Calculated properties

Calculations on the dissociation of adsorbed CNH into adsorbed CN and H on the Ni/Si-terminated NiSi(111) surface with r²SCAN+rVV10//rev-vdW-DF2 (remark: not checked against measurements) yield a reaction energy for separately adsorbed reactants and products of -0.31 eV.